Calculated properties

1. AsBiNa₆ in P-6m2: PBEsol (remark: doubtful) elastic constant C44 8.05 GPa, Poisson's ratio (Hill average) 0.287, longitudinal speed of sound in a polycrystal 3.300 km/s, transverse speed of sound in a polycrystal 1.805 km/s, elastic Debye temperature 198.3 K
2. hafnium scandium nitride HfSc₃N₄ in Pm-3m: PBEsol density of states within about 0.2 eV of the Fermi level 0.144 states/eV per atom, shear modulus (Hill average) 185.8 GPa, Young's modulus (Hill average) 442.6 GPa, elastic constant C11 510.7 GPa, elastic constant C12 102.9 GPa, elastic constant C44 174.6 GPa